DFT results

With DD-r2SCAN, we obtain for an Y-for-Zr substitution in monoclinic zirconium dioxide (total magnetization (μB): 2 for q = +1, 1 for q = 0, metastable minimum for q = 0) (remark: the same atoms are lower as another defect; such values missed their lab check) a vertical emission energy if radiative (electron capture at charge +1) of 3.85 eV. With HSE, we obtain for Re on Ga's site in β-Ga2O3 [C2/m] (on the Ga site with 6 O neighbours at a mean 2.00 Å, net spin 1 μB at charge +3 and 2 μB at charge +2) (remark: the host also self-traps holes; such energies were too low in their lab check) a vertical emission energy if radiative (hole capture at charge +2) of 0.13 eV and a vertical photoionization energy (hole release from charge +3) of 2.13 eV. With DD-r2SCAN, we obtain for interstitial N in BN [F-43m] (net spin 2 μB at charge +1 and 1 μB at charge 0) (remark: such values missed their lab check) a vertical emission energy if radiative (electron capture at charge +1) of 3.74 eV, a vertical photoionization energy (electron release from charge 0) of 5.07 eV, a vertical emission energy if radiative (hole capture at charge 0) of 1.61 eV and a vertical photoionization energy (hole release from charge +1) of 2.94 eV. With DD-r2SCAN, we obtain for a Rh-for-In substitution in bixbyite indium(III) oxide [Ia-3] (6-fold O-coordinated In site, mean distance 2.18 Å, total magnetic moment 2 μB for q = +2 and 1 μB for q = +1) (remark: such values missed their lab check) a vertical emission energy if radiative (electron capture at charge +2) of 1.78 eV and a vertical photoionization energy (electron release from charge +1) of 3.41 eV. With HISS, we obtain for Tc on Ti's site in rutile TiO2 [P42/mnm] (net spin 2 μB at charge +1 and 3 μB at charge 0) (remark: depends on the cell's size; the host also self-traps holes; such values missed their lab check) a vertical emission energy if radiative (hole capture at charge 0) of 0.64 eV and a vertical photoionization energy (hole release from charge +1) of 2.73 eV. With HSE, we obtain for a Ti-for-Hf substitution next to interstitial Li in monoclinic hafnia [P2$_{1}$/c] (μ$_{tot}$(q = +1) = 0 μB, μ$_{tot}$(q = 0) = 1 μB) (remark: such energies were too low in their lab check) a vertical emission energy if radiative (electron capture at charge +1) of 1.24 eV and a vertical photoionization energy (electron release from charge 0) of 3.37 eV. Calculations on Cu on Ti's site in tetragonal SrTiO3 [I4/mcm] (net spin 0 μB at charge +1 and 1 μB at charge 0) with DD-r2SCAN (remark: a lower electronic state was found; depends on the cell's size; may include a distortion of the host itself; such values missed their lab check) yield a vertical emission energy if radiative (electron capture at charge +1) of 1.56 eV and a vertical photoionization energy (hole release from charge +1) of 2.20 eV. Calculations on a N-for-O substitution next to a Sn-for-Ga substitution in IGZO [P2/m] (cation-ordered structure, O site coordinated by 2 Ga + 2 Zn, average distance 2.03 Å, total magnetic moment 1 μB for q = +1 and 0 μB for q = 0, metastable configuration for q = 0) with HISS (remark: such values missed their lab check) yield a vertical emission energy if radiative (electron capture at charge +1) of 0.75 eV, a vertical photoionization energy (electron release from charge 0) of 3.26 eV, a vertical emission energy if radiative (hole capture at charge 0) of 0.79 eV and a vertical photoionization energy (hole release from charge +1) of 3.29 eV. Calculations on S on Zn's site in zinc-blende ZnS [F-43m] (net spin 0 μB at charge 0 and 1 μB at charge -1) with DD-r2SCAN (remark: a lower electronic state was found; such values missed their lab check) yield a vertical emission energy if radiative (electron capture at charge 0) of 0.54 eV, a vertical photoionization energy (electron release from charge -1) of 2.79 eV, a vertical emission energy if radiative (hole capture at charge -1) of 1.14 eV and a vertical photoionization energy (hole release from charge 0) of 3.39 eV. Calculations on a Sc-for-Al substitution next to interstitial H in wurtzite aluminum nitride (total magnetization (μB): 0 for q = +1, 1 for q = 0, metastable minimum for q = +1) with HSE (remark: one charge is never the lowest (negative U); such energies were too low in their lab check) yield a vertical emission energy if radiative (electron capture at charge +1) of 0.32 eV, a vertical photoionization energy (electron release from charge 0) of 5.31 eV, a vertical emission energy if radiative (hole capture at charge 0) of 0.29 eV and a vertical photoionization energy (hole release from charge +1) of 5.27 eV. Calculations on N on a lattice site next to Sn on a lattice site in germanium-I (μ$_{tot}$(q = 0) = 1 μB, μ$_{tot}$(q = -1) = 0 μB) with HISS (remark: such values missed their lab check) yield a vertical emission energy if radiative (electron capture at charge 0) of 0.18 eV, a vertical photoionization energy (electron release from charge -1) of 0.91 eV, a vertical emission energy if radiative (hole capture at charge -1) of 0.15 eV and a vertical photoionization energy (hole release from charge 0) of 0.89 eV. With HISS, we obtain for an Ag-for-Si substitution in β-silicon carbide (μ$_{tot}$(q = +1) = 2 μB, μ$_{tot}$(q = 0) = 3 μB) (remark: such values missed their lab check) a vertical emission energy if radiative (electron capture at charge +1) of 2.01 eV, a vertical photoionization energy (electron release from charge 0) of 2.46 eV, a vertical emission energy if radiative (hole capture at charge 0) of 0.29 eV and a vertical photoionization energy (hole release from charge +1) of 0.74 eV. With DD-r2SCAN, we obtain for an As-for-Al substitution in α-aluminum oxide (μ$_{tot}$(q = 0) = 0 μB, μ$_{tot}$(q = -1) = 1 μB) (remark: such values missed their lab check) a vertical emission energy if radiative (electron capture at charge 0) of 0.34 eV, a vertical photoionization energy (electron release from charge -1) of 5.41 eV, a vertical emission energy if radiative (hole capture at charge -1) of 4.74 eV and a vertical photoionization energy (hole release from charge 0) of 9.81 eV.